[r²SCAN on HSE06 geometries] wurtzite GaN [P6_3mc, No. 186], Ru interstitial, charge +1, spin 1/2, about Cs symmetry, nucleus: Ga with 4 N at 1.90 to 1.94 Å, 4.2 Å from the atom with the most spin (remark: this charge is never the stable one; the isotropic part lacks core polarization; in a test radical the isotropic part was over 25% off the all-electron value): isotropic ⁶⁹Ga hyperfine coupling a = 258 MHz, axial ⁶⁹Ga hyperfine coupling b (A∥ = a + 2b) = 11.5 MHz
[DD-PBE0 on HSE06 geometries] monoclinic Ga2O3, substitutional Al on the Ga site neighboring substitutional Ca on the Ga site, charge +1, spin 1, on the Ga site with 6 O at a mean 2.00 Å and the Ga site with 6 O at a mean 2.00 Å, about C1 symmetry, nucleus: Ga with 6 O at 1.93 to 2.07 Å, 2.07 Å from the atom with the most spin (remark: the isotropic part lacks core polarization): isotropic ⁶⁹Ga hyperfine coupling a = -21.5 MHz, axial ⁶⁹Ga hyperfine coupling b (A∥ = a + 2b) = -0.29 MHz